1. missing O atom near the interface of amorphous Al2O3 with amorphous InGaZn4O7, z = 5.1 Å into a-Al2O3 (z = 0 at interface 2), bonding neighbors: 3 Al: HSE06 hybrid DFT (remark: one site in one model; one charge is only metastable; a lower structure may be missing; this method missed its lab check) E_t − E_v (+2/0), a-Al2O3 3.80 eV, separation between the amorphous Al2O3 conduction-band edge and the +2/0 trap level, E_C − E_t 1.64 eV
2. Si(111) with every top Si atom bearing a single Cl, etch step Cl2(g) → Cl (held as an anion, near the surface but with no covalent bond to it) + Cl (on its neighbour Si and a further Si), with the surface's Si-Si parted (the first reaction of Cl2 near the Si-Si back bond of (*Si)3SiCl), surface area of 1.15 nm² per cell: r2SCAN+rVV10 (remark: not checked against measurements) adsorption energy of the unreacted molecule (negative = exothermic) -0.15 eV, product energy with respect to the separated reactants 1.25 eV
3. vacancy-compensated Gd-doped Pca2₁ Hf0.5Zr0.5O2, Gd on 6.25% of cation sites and vacancies on 1.56% of O sites, zero stress, one Hf15Zr15Gd2O63 special quasirandom structure (SQS): r2SCAN+rVV10 (remark: not checked against measurements) bulk modulus (Voigt–Reuss–Hill average) 211 GPa, Hill-averaged shear modulus 104 GPa
4. Mo(C6H6)2* on O-precovered Mo(110), 9.1 O nm⁻², in-plane cell area 1.75 nm²: r2SCAN+rVV10//rev-vdW-DF2 (remark: the same calculation in rev-vdW-DF2 missed its lab check on clean surfaces) binding energy to the surface (negative if bound) -2.10 eV, adsorption energy relative to that on the clean surface (positive = destabilized) 0.17 eV
5. amorphous In-Ga-Zn oxide (In:Ga:Zn = 4:1:1), hydroxyl's O at interstitial H (charge +1): LAK with a full core hole on r2SCAN geometries (remark: such values missed their lab check; a learned potential made the glass; some sites aren't minima in HSE06; some sites include a lasting rearrangement of the glass) SD (1σ) of the shift in O K-edge XANES centroid energy over 16 sites 0.21 eV, shift of the centroid of the O K-edge absorption (relative to the same atom without the defect, mean over the 3 sites where it's bonded to 2 In) 1.13 eV, 5-site average of the K-edge NEXAFS centroid shift for O bonded to 2 In and 1 Zn, with respect to the same atom in the defect-free cell 1.11 eV, shift of the centroid of the O K-edge absorption (relative to the same atom without the defect, mean over the 5 sites where it's bonded to 3 In) 1.05 eV
6. bixbyite indium sesquioxide (Ia-3), complex formed by a F interstitial defect and a F substitutional on O, lowest-energy structure taken separately for each charge: HSE06 hybrid DFT (remark: not checked against measurements) lowest principal value of the force dipole tensor at defect charge q = 0 (positive when it dilates the crystal) 4.0 eV, intermediate eigenvalue of the elastic dipole tensor in charge state 0 (positive for lattice expansion) 9.5 eV, largest eigenvalue of the defect force-dipole tensor at charge 0 (positive when the defect expands the lattice) 10.5 eV
7. layered hexagonal ZnO doped with 33.3 cat% Mg, held flat, in-plane lattice fixed to that of wurtzite (0001) at -1% biaxial strain, one Zn32Mg16O48 special quasirandom structure: r2SCAN+rVV10 mean Bader charge on Zn atoms 1.29 e, mean Bader charge on Mg atoms 1.74 e, mean Bader charge on O atoms -1.44 e
8. O-vacancy defect near the SiO2/Si(001) interface, structure 2, 5.0 Å into the amorphous SiO2 from interface 1, total charge 0, reaction: Si-Si + H2O → Si-OH + H-Si: r2SCAN meta-GGA (remark: one path at one site in one model; may include a change elsewhere in the stack; not checked against measurements) forward reaction barrier 1.34 eV, backward barrier 3.01 eV, E_FS − E_IS -1.68 eV
9. CH3CH2CH3 adsorbed on Si-terminated ZrSi2(021) (axes c < a < b): rev-vdW-DF2 intra-adsorbate C–C bond length 1.52 angstrom
10. HfSiO4 (hafnium orthosilicate) (I41/amd), complex formed by a H interstitial defect and an O monovacancy, lowest-energy structure taken separately for each charge: r2SCAN meta-GGA (remark: not checked against measurements) relaxation volume for q = -3, E_F at the VBM 4.9 Å3, Ω_rel for q = -3 with E_F at the conduction-band minimum -7.0 Å3, linear strain dependence of the formation energy under in-plane biaxial tension on (001), defect charge -3, Fermi level pinned at the valence band edge -19 meV/%, minimum ∂E_form/∂ε over orientations, uniaxial tension along [100] with lateral relaxation, charge state -3, Fermi level at E_v -45 meV/%, strain coefficient of the formation energy (tension positive) for uniaxial loading along [100] with free lateral relaxation, most positive over orientations, charge -3, Fermi level at E_V 28 meV/%
11. SiGe (space group F-43m) doped with 3.7×10²⁰ cm⁻³ P occupying 1.56% of the Si sublattice, neutral dopants arranged periodically in an ordered alloy, fixed undoped r2SCAN cell, without spin-orbit interaction: r2SCAN meta-GGA (remark: not checked against measurements) band velocity at the Fermi surface normalized to the undoped band's (corrected for the dopant array's band folding) 0.96, fraction of spectral weight remaining in the unfolded band at the Fermi surface (FS) 84 %, P character of the band at the Fermi surface 5.8 %, contribution of the replaced host atom to the band at the Fermi surface before doping 0.7 %
12. gaseous Rh(hfac)(C2H4)⁻, doublet, anion of: (ethylene)(hexafluoroacetylacetonato)rhodium: ωB97X-D3(BJ) zero-point energy 3.241 eV
13. HfZrO4 (HZO) (Pc), Zr monovacancy, spin state with total moment 0 μB for defect charge -2 and 1 μB for defect charge -3, metastable form of the defect at charge -3: HISS (remark: a lower electronic state was found; one charge is never the lowest (negative U); one vibration describes it poorly; from an extrapolated curve; such values missed their lab check) S (q = -3, from the q = -2 geometry) 98
14. P42/nmc tetragonal Hf0.5Zr0.5O2, Zn on 3.12% of cation sites, compensating O vacancies on 1.56% of O sites, coherent with the (111) plane of the polar phase at 0% biaxial strain, in its own most stable orientation, one SQS supercell (Zr16Hf15ZnO63): r2SCAN meta-GGA (remark: not checked against measurements) mean optical dielectric constant 4.85
15. gas-phase dissociative ionization e⁻ + TiCpH → TiH + Cp⁺ + 2 e⁻: PBE0-D3(BJ)//ωB97X-D3(BJ) (remark: not checked against measurements) E_th (thermochemical, 0 K) 12.51 eV
16. isolated neutral Sc–Ru atom pair, lowest-energy electronic solution found, vs. two non-interacting atoms: scalar-relativistic CCSD(T) (remark: not checked against measurements) interatomic potential at 1.3 Å 18.32 eV, interatomic potential at 1.4 Å 8.397 eV
17. isolated neutral Se–Hf atom pair, lowest-energy electronic solution found, vs. two non-interacting atoms: scalar-relativistic r2SCAN (remark: not checked against measurements; lacks spin-orbit coupling, which matters here) interatomic potential at 1.6 Å 10.23 eV, interatomic potential at 1.8 Å 0.247 eV, interatomic potential at 2 Å -3.991 eV, interatomic potential at 2.2 Å -5.370 eV
18. SiH3(NEt2) adsorbed on Si0.5Ge0.5(100)-(2×1), with one H on each dimer atom, not dissociated, surface concentration 0.82E14 cm-2: rev-vdW-DF2//r2SCAN+rVV10 (remark: not checked against measurements; one random arrangement of the alloy) ΔE_ads (negative means binding) -0.43 eV
19. 4H-silicon carbide (P63mc), Ni substitutional on Si, 4H polytype, charge 0, spin 1, on the hexagonal site of Si, about Cs symmetry, nucleus: C with 3 Si at 1.86 Å and 1 Ni at 1.97 Å, 1.97 Å from the atom with the most spin: r2SCAN on HSE06 geometries (remark: in a test radical the isotropic part was over 25% off the all-electron value) isotropic ¹³C hyperfine coupling constant 34.8 MHz, axial component b of the carbon-13 hyperfine tensor (A∥ = a + 2b) 10.6 MHz
20. MoSi2 (molybdenum disilicide) (I4/mmm), Ge interstitial defect: PBEsol on r2SCAN geometries (remark: not checked against measurements; may not be converged with the cell's size; a lower, disordered structure isn't counted; it pushes an atom of Si off its site) E_sol(Ge) vs. bulk Ge 5.86 eV
21. a-InGaZnO (In:Ga:Zn = 3:1:1), O atom (bonded to 2 In and 2 Zn; 3.17 Å from the defect) at an O vacancy (charge 0; the missing O was bonded to 4 In; nearest metals In at 1.9 Å, In at 2.0 Å, In at 2.6 Å, In at 2.6 Å and In at 3.6 Å): LAK on r2SCAN geometries (remark: such values missed their lab check; a learned potential made the glass) C_Q (e²qQ/h) of ¹⁷O -2.53 MHz
22. gas-phase reaction AsH2(nPr) → AsH + C3H8: transition-state theory on PBE0-D3(BJ) (remark: not checked against measurements; the products need a change of spin) log10(k∞/s⁻¹) at 200 °C -8.7, log10(k∞/s⁻¹) at 300 °C -4.9, log10(k∞/s⁻¹) at 400 °C -2.1
23. low-density amorphous structure of InGaZnO4 at 5.24 grams per cubic centimetre, Ga atom (neighbours O at 1.84, 1.85, 1.89 and 1.97 Å; nearest metal In at 3.06 Å; 1.76 Å from the defect) at an O vacancy (charge +1; the missing O was bonded to 2 Ga and 1 Zn; nearest metals Ga at 1.8 Å, Ga at 1.8 Å, Zn at 2.2 Å, Ga at 3.2 Å and In at 3.4 Å): LAK on r2SCAN geometries (remark: not checked against measurements; a learned potential made the glass; the isotropic part lacks core polarization; this form is never the stable one in HSE06) isotropic component of the ⁶⁹Ga hyperfine coupling tensor 308 MHz, ⁶⁹Ga hyperfine tensor principal component with the smallest absolute value 285 MHz, intermediate-magnitude principal value of the ⁶⁹Ga hyperfine tensor 287 MHz, ⁶⁹Ga hyperfine coupling A_zz (largest-magnitude principal value) 352 MHz
24. amorphous In-Ga-Zn oxide (In:Ga:Zn = 1:1:2), Ga atom (bonded to 4 O at 1.82 to 1.87 Å) (the higher in coupling of 2 such), defect-free, quenched sample 6: r2SCAN meta-GGA (remark: such values missed their lab check; a learned potential made the glass; the sign means little, as η is near 1) C_Q(⁷¹Ga) 14.5 MHz, asymmetry η_Q of the quadrupole coupling tensor 0.90
25. polar orthorhombic (Pca21) HfO2 with La on 6.25% of the cation sites, compensating vacancies on 1.56% of the O sites and uncompensated vacancies on 3.12% of the O sites, stress-free, one quasi-random Hf30La2O61 cell: DFT-LDA (remark: not checked against measurements) lattice parameter a 5.200 angstrom, b lattice parameter 4.992 angstrom, unit-cell edge c 5.029 angstrom
26. gas-phase transition structure for abstraction by H from PtCl2(CO)2, forming PtCl(CO)2 and HCl, S = 1/2 pathway: ωB97X-D3(BJ) distance between the Pt and Cl atoms of the bond being broken 2.72 angstrom, MBO(Pt–Cl) for the breaking bond 0.36, r(H–Cl) for the bond being formed 1.74 angstrom, Mayer bond order between the bond-forming H and Cl atoms 0.32
27. dissociative electron capture by gaseous SiFCl2 to give SiFCl⁻ and atomic chlorine: ωB97M-V//ωB97X-D3(BJ) (remark: not checked against measurements) E_th (thermochemical, 0 K) 1.94 eV
28. Au(111) substrate with a pseudomorphic Ag coating: rev-vdW-DF2 (remark: the same calculation in r2SCAN+rVV10 missed its lab check on wetting) differential formation energy per atom of monolayer 1, unstrained bulk metal reference (wetting if negative) -0.03 eV, formation energy per atom of monolayer 2 relative to the unstrained bulk metal -0.02 eV, formation energy per atom of monolayer 3 relative to the unstrained bulk metal 0.01 eV, change in surface free energy from the first ML at 0 K, with the metal chemical potential set to the bulk metal -0.07 J/m², binding energy per atom of the first monolayer relative to free atoms (positive = bound) 2.80 eV, energy of the substrate-capped first monolayer relative to the uncapped overlayer, per film atom -0.12 eV
29. β-silicon nitride (P63/m), Ge substitutional on N, charge -2, spin 1/2, on the N site with 3 Si at a mean 1.74 Å, about Cs symmetry, nucleus: N with 3 Si at 1.71 to 1.74 Å, 4.5 Å from the atom with the most spin, mean of 2 alike: r2SCAN on HSE06 geometries (remark: this charge is never the stable one) C_Q(¹⁴N) -2.02 MHz, integrated spin magnetization in the atom's Voronoi volume 0.008 electrons
30. Ge (Fd-3m), Hf on Ge's site at the coherent twin boundary on (111), charge 0, relative to its site in the bulk: r2SCAN (VASP) (remark: not checked against measurements) site energy at 1.2 Å from the fault center (hexagonal stacking) -0.136 eV, segregation energy in a cubic-stacked layer 2.1 Å from the fault centre -0.081 eV, segregation energy in a cubic-stacked layer 4.5 Å from the fault centre -0.011 eV, segregation energy in a cubic-stacked layer 5.3 Å from the fault centre 0.005 eV
31. clean (0001) facet of Ru, reaction Hf(NMe2)4 → Hf(NMe2)3* + NMe2* (Hf(NMe2)4 = tetrakis(dimethylamido)hafnium) at a full inhibitor layer of butanal (bound by butanal → C4H7O* + ½ H2; 3.8 per nm²), A = 1.57 nm² per cell: r2SCAN+rVV10 (remark: the inhibitors move aside, over an unknown barrier) Bader charge of the reacting Ru atom at the transition state 0.17 e, Bader charge of the reacting Hf atom at the transition state 2.33 e, Bader charge of the reacting N atom at the transition state -1.08 e
32. activated complex in the gas-phase reaction between MoOF4 and C6H5OH yielding MoO(OC6H5)F3 and HF, singlet path; second reactant: a molecular model of a phenolic hydroxyl; surface modeled: an oxidised carbon mask, or a resist: ωB97X-D3(BJ) distance between the Mo and F atoms of the bond being broken 2.20 angstrom, MBO(Mo–F) for the breaking bond 0.42, distance between the H and O atoms of the bond being broken 1.18 angstrom, MBO(H–O) for the breaking bond 0.49, r(Mo–O) for the bond being formed 2.06 angstrom, Mayer bond order between the bond-forming Mo and O atoms 0.62